Simulation summary

Cs2SeTe2 [Cmc21] was studied in GGA-PBEsol, where its calculated VBM–CBM gap equals 0.25 eV. Ir4 Nb3 Zn1 [No. 123] was studied in HSE12, where its calculated VBM–CBM gap equals 0.00 eV. Al5 Sr1 Zn2 [No. 71] was studied in GGA-PBEsol, where its calculated VBM–CBM gap equals 0.00 eV. Mn1 Se1 Sn4 Te4 [No. 79] was studied in r²SCAN, where its calculated VBM–CBM gap equals 0.25 eV. Within HSE, Sc4V3FeO12 [P-1] (remark: doubtful) is found to have a calculated VBM–CBM gap of 1.55 eV. A film, in (110) orientation, of Al3 Mg1 Ru2 (~9 Å thick, indexed on the ordered crystal's axes) was studied in rMS-RPBEl, where its calculated VBM–CBM gap equals 0.00 eV. The (100) surface of Mg1 Te3 Zn2 [No. 119] (4.4 Å thick layer) was studied in r²SCAN, where its calculated VBM–CBM gap equals 2.75 eV. The (11-20) surface of Sc4Ag2CuAl [R-3m] (11.8 Å film) was studied in LDA, where its calculated VBM–CBM gap equals 0.00 eV. Cs2PtCl2Br2 [Pmm2] was studied in WC, where its calculated VBM–CBM gap equals 1.88 eV. The (100) surface of TlSe-type InGaTe2 (12.4 Å thick layer) was studied in GGA-PBEsol (remark: doubtful: the gap is so narrow that the bands may be crossed or inverted), where its calculated VBM–CBM gap equals 0.03 eV. The (100) surface of NbPd4 [I4/m] (9.4 Å film) was studied in HSE, where its calculated VBM–CBM gap equals 0.00 eV. The (010) surface of Bi1 In3 S6 [No. 11] (5.8 Å thick layer) was studied in HISS+SOC, where its calculated VBM–CBM gap equals 1.77 eV.